B2GP-PLYP-D3(BJ)//ωB97X-D3(BJ) predicts that the Mn(OH) + O channel of gas-phase MnO(OH) dissociation (remark: not checked against measurements) has a bond dissociation energy at 0 K of 3.88 eV. ωB97M-V//ωB97X-D3(BJ) predicts that the unimolecular gas-phase decomposition of Si(NCO) to Si + NCO (remark: not checked against measurements) has a bond dissociation energy at 0 K of 4.71 eV.